Calculated properties

Within an optimally tuned hybrid (PBE-based), Cu2 Hf1 Se3 (C2/m, No. 12) is found to have a tuned share of exact exchange at short range of 31.2 % and a spread of the Wannier function that it's tuned on of 2.50 Å².

HgTeI (C2/m) was studied in DD-RSH-CAM, where its calculated band gap by DD-RSH-CAM equals 1.57 eV.

The (211) surface of Pt2Cd (Fd-3m) was studied in r2SCAN+rVV10, where its work function equals 4.87 eV.

Within DFT-r2SCAN, B2 Fe1 O4 (P21/c, No. 14) is found to have a density of 4.11 g/cm³, an energy above competing phases of 61 meV/atom and a cohesive energy of 6.20 eV/atom.

Cr3 Te8 Ti1 (R-3m, No. 166) was studied in r2SCAN+rVV10, where its density equals 6.28 g/cm³, its energy above competing phases equals 32 meV/atom, its cohesive energy equals 3.48 eV/atom and its states at Fermi level equals 0.37 per eV per atom.

Within RPBE, Ca4 Cu3 Pt1(001) (Pmm2, No. 25) is found to have an adsorption energy of O by RPBE of -1.11 eV, an adsorption energy of CO by RPBE of -0.68 eV and an adsorption energy of O less that of CO by RPBE of -0.43 eV.

YNiAl (P-62m) was studied in r2SCAN, from the Fermi surface, where its mean plasma frequency equals 4.02 eV.

Within DD-RSH-CAM with spin-orbit coupling, Cd2 O5 U1 (C2/c, No. 15) is found to have a calculated excess of the least direct gap over the band gap by DD-RSH-CAM of 0.00 eV.

Ba8 C8 F16 Mo1 O24 Zn7 (Pm, No. 6) was studied in DFT-r2SCAN, where its volume equals 12.6 Å³ per atom.

calcite-type GaBO3 (R-3c) was studied in HSE06, of the electrons alone, at long wavelengths, where its refractive index equals 1.832 and its birefringence equals 0.088.

Hf27 N26 (Fm-3m, No. 225) (without spin polarization) was studied in DFT-r2SCAN, where its volume equals 11.8 Å³ per atom.

Within DFT (LDA), LaPd2Pt3 (P6/mmm) is found to have a density of 14.66 g/cm³, an energy above competing phases of -9 meV/atom and a states at Fermi level of 0.70 per eV per atom.

Within DFT-HSE06, magnesium pyrovanadate (C2/c, No. 15) is found to have a calculated least direct gap of 4.85 eV.

B1 Ca3 O3 Sb1 (P63/mmc, No. 194) was studied in DFT-HSE06, where its formation energy equals -2.47 eV per atom.

The (100) facet of tetrataenite (FeNi) was studied in DFT-r2SCAN, where its surface energy equals 2.57 J/m².

In1 La3 Te6 (Pnnm, No. 58) was studied in DFT-r2SCAN, where its density equals 6.39 g/cm³, its energy above competing phases equals 15 meV/atom and its cohesive energy equals 4.30 eV/atom.